Calculated properties

With r2SCAN meta-GGA, we obtain for a dangling bond on an As atom bonded to two Ga and one As, near the interface of Al2O3 deposited on the As-terminated GaAs(001) surface (1.2 Å into the GaAs from interface 1, the upper As-terminated (001) face of GaAs against Al2O3, total charge 0, reaction: As-H → bare As + H in a nearby bond) (remark: one path at one site in one model; the products have a lower arrangement; not checked against measurements) a backward barrier of 0.62 eV and a total-energy change from initial to final state of 0.41 eV. With rev-vdW-DF2//r2SCAN+rVV10, we obtain for the etch step *ZrF + HF(g) → *ZrF-F + H (on 1 O), where F is shared with Zr (HF splitting its H-F bond; once the site has reacted with 1 HF) on adsorbate-free m-ZrO₂(-111) (surface area of 1.33 nm² per cell) (remark: not checked against measurements; a higher saddle may lie on the way; the saddle covers only a later part of the step; the saddle covers only part of the step) a barrier height for the reverse reaction of 0.05 eV.